crystal & case & theory & remark & result \\
\hline
β-Si3N4(0001) surface with OH and NH densities of 6.0 and 6.0 nm⁻², respectively & reaction O-H* + Hf(NMe2)4 → O-Hf(NMe2)3* + HNMe2 (Hf(NMe2)4 = tetrakis(dimethylamido)hafnium) at a full inhibitor layer of (dimethylamino)trimethylsilane (bound by SiMe3(NMe2) + H* → SiC3H9* + C2H7N; 2.0 per nm²), less one molecule per cell,, slab cell with a surface area of 1.50 nm² & ωB97M-V//r2SCAN+rVV10 & not checked against measurements; the slab has a lower form & reaction energy before product desorption, relative to the separated reactants -2.63 eV; reaction energy between isolated reactants and isolated products -2.05 eV \\
the reaction NH3* + Br* → NH2* + HBr* on Al-terminated Al3Ti(110) & - & optB88-vdW//rev-vdW-DF2 & not checked against measurements & reaction energy relative to isolated adsorbed species, without coadsorbate interactions 1.00 eV \\
elementary step CH3CCHC(CH3)O* → CH3CCHCCH3* + O* at the Al/Ni-terminated (110) surface of NiAl & - & RPBE//rev-vdW-DF2 & not checked against measurements & reaction energy relative to isolated adsorbed species, without coadsorbate interactions -0.24 eV \\
dissociation of adsorbed SiCl2CH3 into SiClCH3* and Cl* on Si-terminated NiSi2(111) & - & optB88-vdW//rev-vdW-DF2 & not checked against measurements & reaction energy relative to isolated adsorbed species, without coadsorbate interactions 0.19 eV \\
ScF3(100) (5-fold-coordinated site) & ligand transfer F* + Si(CH3)4 → CH3* + SiF(CH3)3, which hands CH3 to a top Sc atom (originally bonded to 5 F), A = 1.62 nm² per surface cell & HSE06-D3(BJ)//r2SCAN+rVV10 & not checked against measurements; the product has a lower form & ΔE (separated reactants → separated products) 1.61 eV; ΔE_des of the gaseous product 1.50 eV \\
decomposition of adsorbed CH2C(C)CH to adsorbed CH2CC and adsorbed CH on the Ru(0001) surface & - & r2SCAN+rVV10//rev-vdW-DF2 & not checked against measurements & reaction energy relative to isolated adsorbed species, without coadsorbate interactions -0.60 eV \\
SiF2* → SiF* + F* step on ruthenium/silicon-terminated CsCl-type RuSi(110) & - & rev-vdW-DF2 & not checked against measurements & reaction energy relative to isolated adsorbed species, without coadsorbate interactions 0.80 eV \\
the reaction Mo(N(CH3)2)4(NH)* → Mo(N(CH3)2)3(NH)* + N(CH3)2* on Mo/N-terminated β-Mo2N(001) & - & RPBE//rev-vdW-DF2 & this method puts whole depositions too far uphill & reaction energy relative to isolated adsorbed species, without coadsorbate interactions -1.31 eV \\